Simulation summary

| crystal | symmetry | system | theory | remark | result |
|---|---|---|---|---|---|
| RbMgCuTe2 | I-4m2 | - | DFT (LDA) | doubtful | directionally averaged hole effective mass (harmonic mean) 0.463 m0 |
| Y2STeH2 | P-3m1 | - | SevenNet-l3i5 (machine-learned potential) | without LO-TO splitting | ω_max(Γ) 1281 cm-1 |
| barium strontium cobalt oxide (Ba3SrCo2O9) | P-3m1 | - | DFT-r2SCAN | - | formation energy from the elements -2.02 eV per atom |
| selenium dioxide (SeO2) | P42/mbc | at 3 gigapascals | r2SCAN+D3(BJ) | - | ΔV/V0 -7.655 % |